Calculated properties

At the PBE level, rhombohedral PbSnSeTe in No. 160 (P = 1 GPa) (remark: without LO-TO splitting) shows a highest phonon wavenumber at q = 0 (without LO–TO splitting) of 126 cm-1. According to PBE, osbornite (TiN) has a density of electronic states g(E) within roughly 0.2 eV on either side of the Fermi level of 0.425 states/eV per atom and an average band velocity magnitude at E$_{F}$ of 7.023 10⁵ m/s. At the PBEsol level, orthorhombic Al$_{3}$P$_{2}$As in No. 44 (under uniaxial strain of -1.5% in the [001] direction) shows a lattice parameter along the a axis of 3.938 Å, a length of lattice vector b of 11.81 Å, a lattice constant c of 5.455 Å, a ρ$_{calc}$ of 2.851 g/cm^3, a mean nearest-neighbour distance of 2.378 Å and a minimum first-shell distance around P of 2.366 Å. According to PBEsol, AuCuIn4 in I422 has a V/N of 20 Å³/atom. At the LDA level, orthorhombic PbSnO$_{2}$ in No. 36 (P = 4.5 GPa) shows a calculated E$_{g}$ (direct) of 1.256 eV. According to LDA, delafossite AuAlO$_{2}$ in No. 166 has a static dielectric constant ε$_{0}$ of 13. At the LDA level, trigonal MoReS$_{2}$Se$_{2}$ in No. 156 shows a net magnetic moment μ of 0.0 μ_B/atom. At the revPBE level, rhombohedral ordered Hf$_{0.5}$Zr$_{0.5}$C in No. 166 shows a density of electronic states g(E) within roughly 0.4 eV on either side of the Fermi level of 0.153 states/eV per atom. At the PBEsol level, tetragonal PbAl$_{2}$HfO$_{6}$ in No. 121 shows a formation enthalpy of -2.6 eV atom⁻¹. According to HSE06@PBE, In2GaAlS6 in P-6m2 (at 0.5 GPa) has a calculated VBM–CBM gap of 1.3 eV. At the CHGNet 0.3.0 (machine-learned potential) level, tetragonal WNi in No. 123 shows a frequency of the lowest Γ-point optical mode (negative values denote imaginary frequencies) of 124.6 cm-1. According to PBEsol, WMo in Imma (+2.4% uniaxial strain along [010]) has a lattice parameter along the a axis of 3.130 Å, a length of lattice vector b of 4.554 Å, a lattice constant c of 8.805 Å, a ρ$_{calc}$ of 14.81 g/cm^3, a mean nearest-neighbour distance of 2.700 Å and a minimum first-shell distance around W of 2.700 Å. At the PBEsol level, monoclinic HfWTi$_{2}$Si$_{4}$ in No. 6 (under uniaxial strain of -0.8% in the [100] direction) shows a V/N of 15 Å³/atom. At the LDA level, a two-dimensional structure of TiBr$_{2}$ (uniaxial ε = -1.2% along the shortest lattice translation) shows an average electron effective mass of 1.10 m_e. According to TPSS, AlB2-type CaGa$_{2}$ has a density of electronic states g(E) within roughly 0.2 eV on either side of the Fermi level of 0.470 states/eV per atom and an average band velocity magnitude at E$_{F}$ of 5.818 10⁵ m/s. At the PBE level, tetragonal LaAlO$_{3}$ in No. 140 (under uniaxial strain of -3% in the [001] direction) shows a mean transverse strain ε$_{trans}$ of 0.903 %.